Calculated properties

| formula | symmetry | theory | computed Eg^dir [eV] |
|---|---|---|---|
| Cs₂AlH₅ | P4/mmm | PBEsol+D3(BJ) | 2.828 |